According to DFT-PBEsol, a neutral Pd vacancy (7-fold site) in Ca3Pd7Ag2 (C2/m) (36-atom cell) (remark: doubtful: it relaxed to a cell whose proportions differ from the given one's by over 8%) has a D(E) averaged from about 0.4 eV below to about 0.4 eV above E_F of 0.469 states/eV per atom.
According to HISS, neutral As on the Pd site (site 3 of 3) in As3La2Pd4Te (P-4m2, #115) (30-atom simulation cell) has a D(E) averaged from about 0.4 eV below to about 0.4 eV above E_F of 0.334 states/eV per atom.
According to BEEF-vdW, a neutral vacancy on the Y sublattice in Al3GeIrSnY3 (P3, #143) (27-atom simulation cell) has a D(E) averaged from about 0.4 eV below to about 0.4 eV above E_F of 0.298 states/eV per atom.
According to DFT-PBEsol, a neutral vacancy on the P sublattice in B2Nb4PSn (P-6m2, #187) (32-atom simulation cell) has a D(E) averaged from about 0.4 eV below to about 0.4 eV above E_F of 0.439 states/eV per atom.
At the r2SCAN+SOC level, AlF6In2 (C2/m, #12) shows a D(E) averaged from about 0.4 eV below to about 0.4 eV above E_F of 0.052 states/eV per atom.
According to DFT-HSE06, As3ScTe3Y5 (Cm, #8) has a D(E) averaged from about 0.4 eV below to about 0.4 eV above E_F of 0.333 states/eV per atom and an energy of mixing ΔE_mix (reference states: Sc2AsTe and Y2AsTe, both in space group R-3m) of 8.529 meV atom⁻¹.
According to DFT-r2SCAN, Pb at the Ti position in TiSi2 (titanium disilicide) (P3212, #153) (sublattice concentration 1/9) has a D(E) averaged from about 0.4 eV below to about 0.4 eV above E_F of 0.370 states/eV per atom.
According to DFT-PBEsol, Co4Fe3Ga (P4/mmm, #123) has a D(E) averaged from about 0.4 eV below to about 0.4 eV above E_F of 0.680 states/eV per atom, a spin polarisation near the Fermi level of -45.78 % and a largest local magnetic moment (spin contribution) of 2.801 μ_B.
At the DFT-r2SCAN level, Mn substituting for Cr in NaCrF6 (R-3) (1 in 4) shows a D(E) averaged from about 0.4 eV below to about 0.4 eV above E_F of 0.284 states/eV per atom, a spin polarisation near the Fermi level of 98.04 %, a net spin magnetic moment per cell of 5 μ_B and a largest local magnetic moment (spin contribution) of 2.271 μ_B.
At the DFT-r2SCAN level, a neutral vacancy on the Hf sublattice in HfOZr2 (Pnna, #52) (32-atom simulation cell) shows a D(E) averaged from about 0.4 eV below to about 0.4 eV above E_F of 0.561 states/eV per atom.
According to DFT-r2SCAN, Y at the Ti position in cubic Laves phase Co2Ti (sublattice concentration 1/8) has a D(E) averaged from about 0.4 eV below to about 0.4 eV above E_F of 1.299 states/eV per atom.
At the DFT-PBEsol level, Ge at the Si position in tetragonal triuranium silicide (12.5% Ge doping) shows a D(E) averaged from about 0.4 eV below to about 0.4 eV above E_F of 2.178 states/eV per atom.
According to AM05, a neutral Sb vacancy in FePd5Sb (P4/mmm) (28-atom cell) has a D(E) averaged from about 0.4 eV below to about 0.4 eV above E_F of 0.702 states/eV per atom, a net spin magnetic moment per cell of 0.000 μ_B and a largest local magnetic moment (spin contribution) of 3.336 μ_B.
According to DFT-PBEsol, a neutral vacancy on the B sublattice in Ni2B (dinickel boride) (Fm-3m, #225) (24-atom simulation cell) has a D(E) averaged from about 0.4 eV below to about 0.4 eV above E_F of 0.578 states/eV per atom.
According to DFT-r2SCAN, the neutral C interstitial in Pd6SbV (P4/mmm, #123) (32-atom simulation cell) has a D(E) averaged from about 0.4 eV below to about 0.4 eV above E_F of 0.621 states/eV per atom, a spin polarisation near the Fermi level of 32.36 %, a net spin magnetic moment per cell of 6.65 μ_B and a largest local magnetic moment (spin contribution) of 1.957 μ_B.
At the DFT-HSE06 level, a neutral vacancy on the Y sublattice in Ga4Pt3Y2Zn (P-4m2, #115) (30-atom simulation cell) shows a D(E) averaged from about 0.4 eV below to about 0.4 eV above E_F of 0.424 states/eV per atom.
According to BEEF-vdW, Ta at the Y position (next to 12 Cu, 1 Ga and 3 Y) in Cu8GaY3 (Cm, #8) (sublattice concentration 1/9) has a D(E) averaged from about 0.4 eV below to about 0.4 eV above E_F of 0.587 states/eV per atom.
According to optPBE-vdW, Ag at the Pd position in Pd2Ta (Immm, #71) (sublattice concentration 1/18) has a D(E) averaged from about 0.4 eV below to about 0.4 eV above E_F of 0.580 states/eV per atom.
According to DFT-r2SCAN, CuHfMgO4 (Imma, #74) has a D(E) averaged from about 0.4 eV below to about 0.4 eV above E_F of 0.125 states/eV per atom, a spin polarisation near the Fermi level of -92.11 % and a largest local magnetic moment (spin contribution) of 0.705 μ_B.
At the DFT-PBEsol level, a neutral vacancy on the Al sublattice in Al2Co9V (P4/mmm, #123) (48-atom simulation cell) (remark: doubtful) shows a D(E) averaged from about 0.4 eV below to about 0.4 eV above E_F of 1.333 states/eV per atom and a largest local magnetic moment (spin contribution) of 1.540 μ_B.
According to BEEF-vdW, TiCoGe (Pnma) has a D(E) averaged from about 0.4 eV below to about 0.4 eV above E_F of 0.810 states/eV per atom.
According to DFT-HSE06, La5Nb2O12 (C2/m, #12) has a D(E) averaged from about 0.4 eV below to about 0.4 eV above E_F of 0.080 states/eV per atom.
According to DFT-HSE06, a neutral Si vacancy (site 7 of 7) in Ge3Si7C2 (P3m1) (48-atom cell) has a D(E) averaged from about 0.4 eV below to about 0.4 eV above E_F of 0.121 states/eV per atom.
At the vdW-DF3-opt1 level, Bi at the Ru position in RuO2 (ruthenium(IV) oxide) (Pa-3, #205) (12.5% Bi doping) shows a D(E) averaged from about 0.4 eV below to about 0.4 eV above E_F of 0.591 states/eV per atom.